First-principles data

Task: estimate the HSE06 hybrid DFT result for V_O near the a-Al<sub>2</sub>O<sub>3</sub>/bixbyite-In<sub>2</sub>O<sub>3</sub>(001) interface (0.1 Å into the amorphous Al2O3 from interface 1, at a site bonded to 2 Al + 2 In) (remark: one site in one model; a metastable level; includes a wider rearrangement of the stack; not converged with the cell's size; this method missed its lab check; includes rebonding).
Answer: vertical level above valence band of bixbyite In2O3 (charge 0 to +1) 1.31 eV, Franck-Condon shift in the final state of the 0 → +1 charge transition 1.19 eV and mass-weighted structural difference between the equilibrium geometries in charge states +1 and 0 11.4 amu^½ Å